{"compound": "Sb4S3", "space_group": "R-3m", "system": "(0001) surface, ending in S over Sb", "method": "r2SCAN+rVV10", "S surface-atom displacement along the outward normal, referenced to the slab center [angstrom]": 0.00}
{"compound": "orthorhombic terbium platinum silicide TbPt2Si", "space_group": "Pnma, no. 62", "system": "(101) face, Tb-terminated, with Tb and Pt2Si beneath", "method": "DFT-r2SCAN", "tensile surface stress τ averaged over in-plane directions [N/m]": 0.7}
{"compound": "tetragonal lithium beryllium arsenide LiBeAs", "space_group": "P4/nmm, no. 129", "system": "(001) face, Li-terminated, with As beneath", "method": "DFT-r2SCAN", "Li surface-atom displacement along the outward normal, referenced to the slab center [angstrom]": -0.17}
{"compound": "Tl2SiS3", "space_group": "P-1", "system": "Si vacancy", "method": "r2SCAN+rVV10 with HSE06 band edges", "unpaired-electron count n_unp at a net charge of +2": 0.00, "unpaired-electron count n_unp at a net charge of +1": 1, "unpaired-electron count n_unp at a net charge of 0": 0.00, "unpaired-electron count n_unp at a net charge of -2": 0.00, "unpaired-electron count n_unp at a net charge of -4": 0.00}
{"compound": "monoclinic magnesium dimolybdate", "space_group": "P21/c, no. 14", "system": "(11-2) face, terminated by O (out of 3 O), with O (out of MoO2), a half-occupied layer of O, O, MoO (out of MoO2), MoO, 2 O (out of 3 O) and MgO beneath", "method": "DFT-r2SCAN", "occupied surface-state level above the bulk VBM [eV]": 0.69, "tensile surface stress τ averaged over in-plane directions [N/m]": 0.4}
{"compound": "hexagonal lanthanum(III) oxide", "space_group": "P-3m1, no. 164", "system": "N_O-Al_La associate", "method": "DFT-r2SCAN", "remark": "Al_La–N_O(+5) may not be converged", "(+4/+5) level relative to the valence band maximum [eV]": 0.48}
{"compound": "trigonal barium zinc niobate", "space_group": "P-3m1, no. 164", "system": "Ba_Zn", "method": "DD-RSH-CAM", "(0/+2) level relative to the valence band maximum [eV]": 2.21, "(0/+2) level's depth below the conduction band minimum [eV]": 3.16}
{"compound": "wurtzite MgTe", "space_group": "P63mc", "system": "N on Te's site", "method": "r2SCAN+rVV10 with HSE06 band edges", "ZPL energy for electron capture by the 0 charge state [eV]": 2.75, "Franck–Condon relaxation energy on electron trapping by the 0 charge state [eV]": 0.84, "avg. phonon energy (e⁻ capture at q = 0) [meV]": 17, "HR factor S, lower limit (e⁻ capture, charge state 0)": 49.4, "classical NMP barrier (e⁻ capture, initial charge state 0) [eV]": 1.09, "emission peak energy for radiative electron capture in charge state 0 [eV]": 1.91}
{"compound": "Mg0.75Mn0.25Se", "space_group": "F-43m, no. 216", "system": "randomly substituted solid solution", "method": "r2SCAN+rVV10", "enthalpy of mixing [meV atom⁻¹]": 6.4, "Ω (regular solution model) [eV per shared site]": 0.068, "net spin moment ms [μB/atom]": 0.00, "crystal density [g/cm³]": 3.58, "relative volume of mixing ΔV_mix/V_Vegard [%]": 0.3}
{"compound": "orthorhombic cesium copper bromide CsCu2Br3", "space_group": "Cmcm, no. 63", "system": "neutral V_Cu, Cu-rich", "method": "r2SCAN+rVV10", "formation energy [eV]": -0.20}
{"compound": "Nb3As", "space_group": "P42/n", "system": "(100) surface, ending in Nb over As", "method": "DFT-r2SCAN", "surface energy [J/m2]": 2.23}
{"compound": "BaPt2Sb2", "space_group": "C2/m", "system": "(001) surface, ending in Ba over Pt", "method": "DFT-r2SCAN", "workfunction [eV]": 2.19}
{"compound": "tetragonal Cu2AlBS4", "space_group": "I-4, no. 82", "method": "r2SCAN with HSE06 band edges", "p-type pinning level above the valence band edge [eV]": -0.24, "n-type doping limit (E_CBM − EF) [eV]": 1.60}
{"compound": "tetragonal In4As3Se", "space_group": "I-42m, no. 121", "system": "dilute Al impurity", "method": "r2SCAN+rVV10", "remark": "it replaces Se", "ΔH_sol at saturation [eV]": -0.40, "solute misfit volume [Å³ per solute atom]": -18.6}
{"compound": "Pd3P2S8", "space_group": "P-3m1", "system": "V on Pd's site", "method": "r2SCAN+rVV10 with HSE06 band edges", "zero-phonon line for hole capture in charge state 0 [eV]": 1.47, "structural relaxation energy after a defect of charge 0 captures a hole [eV]": 0.27, "⟨ħω⟩ (h⁺ capture, initial q = 0) [meV]": 31, "HR factor S, lower limit (h⁺ capture, charge state 0)": 8.9, "crossing-point barrier for nonradiative multiphonon hole capture by the center in charge state 0 [eV]": 1.32, "Eem (radiative h⁺ capture, initial charge 0) [eV]": 1.20}
{"compound": "β-gallia", "space_group": "C2/m, no. 12", "system": "Zn_Ga-Fe_Ga associate", "method": "DFT-r2SCAN", "association energy (positive means attraction) for Fe_Ga (q = +1) + Zn_Ga (q = +1) → (Fe_Ga-Zn_Ga) (q = +2) [eV]": 0.49, "association energy (positive means attraction) for Fe_Ga (q = 0) + Zn_Ga (q = +1) → (Fe_Ga-Zn_Ga) (q = +1) [eV]": 1.38, "association energy (positive means attraction) for Fe_Ga (q = 0) + Zn_Ga (q = 0) → (Fe_Ga-Zn_Ga) (q = 0) [eV]": 0.79, "association energy (positive means attraction) for Fe_Ga (q = 0) + Zn_Ga (q = -1) → (Fe_Ga-Zn_Ga) (q = -1) [eV]": 0.06}